First-principles data

Formula  Symmetry  System  Method  Result
Ba2Rh  P-3m1  -  WC  density of states within about 0.4 eV of the Fermi level 0.580 states/eV per atom
TiMo7  P4/mmm  -  LDA  density of states within about 0.4 eV of the Fermi level 0.571 states/eV per atom
Sc3TiIr4  P4/mmm  -  GGA-PBEsol  density of states within about 0.4 eV of the Fermi level 0.521 states/eV per atom
ordered ScP0.5As0.5  R-3m  neutral As vacancy defect, supercell size: 28 atoms  TM  density of states within about 0.4 eV of the Fermi level 0.258 states/eV per atom
Ca3Ir2B  C2/c  -  r2SCAN+SOC  density of states within about 0.4 eV of the Fermi level 0.444 states/eV per atom
In2GaTe3  P-3m1  Sn-for-Ga substitution, substitution level 1/4  r²SCAN  density of states within about 0.4 eV of the Fermi level 0.429 states/eV per atom
iridium oxide  Pa-3  As-for-Ir substitution, substitution level 1/16  GGA-PBEsol  density of states within about 0.4 eV of the Fermi level 0.565 states/eV per atom
Ta2Pd  Fmmm  neutral antisite Ta on the Pd sublattice, supercell size: 27 atoms  GGA-PBEsol  density of states within about 0.4 eV of the Fermi level 0.819 states/eV per atom
TiCo2NiSi5  P3m1  Mn-for-Ti substitution, substitution level 1/4  HSE  density of states within about 0.4 eV of the Fermi level 0.275 states/eV per atom; spin polarisation near the Fermi level 2.40 %; net spin moment of the cell 2.207 μB; largest spin moment on one atom 3.539 μB
NiAuSn4  P4/mmm  -  HSE  density of states within about 0.4 eV of the Fermi level 0.368 states/eV per atom
ScRhAu2  P4/mmm  neutral antisite Au on the Sc sublattice, supercell size: 32 atoms  GGA-PBEsol  density of states within about 0.4 eV of the Fermi level 0.297 states/eV per atom
Mn2Fe3Ni7  F222  Pt-for-Ni substitution (site 3 of 5), x_Pt = 7.14%  GGA-PBEsol  density of states within about 0.4 eV of the Fermi level 1.154 states/eV per atom; spin polarisation near the Fermi level -15.46 %; net spin moment of the cell 36.09 μB; largest spin moment on one atom 2.912 μB
Pt2GaSi  P21/m  neutral Ga interstitial, 32-atom cell  r2SCAN+SOC  density of states within about 0.4 eV of the Fermi level 0.209 states/eV per atom
CaCuSn  P4/nmm  -  vdW-DF3-opt2  density of states within about 0.4 eV of the Fermi level 0.489 states/eV per atom
Rh5Sn7  I4mm  -  r2SCAN+rVV10  density of states within about 0.4 eV of the Fermi level 0.383 states/eV per atom
Cr3C  Pnma  -  v2-sregTM  density of states within about 0.4 eV of the Fermi level 0.815 states/eV per atom